Simulation summary

Formula	Case	Functional	Remark	Surface stress along the cell's 5.06 Å edge (positive if tensile) [N/m]	Surface stress perpendicular to the cell's 5.06 Å edge (positive if tensile) [N/m]	Magnitude of the shear surface stress along the cell's 5.06 Å edge [N/m]
freestanding Hf$_{0.5}$Zr$_{0.5}$O$_2$ membrane with (110) faces and 6 cation layers, derived from the tetragonal P42/nmc polymorph	indexed on a 3.6 × 3.6 × 5.2 Å cell, Hf and Zr in alternate planes, with 3 H2O taken up on each face per 26 Å² cell	r2SCAN+rVV10	not checked against measurements	-0.80	0.21	0.00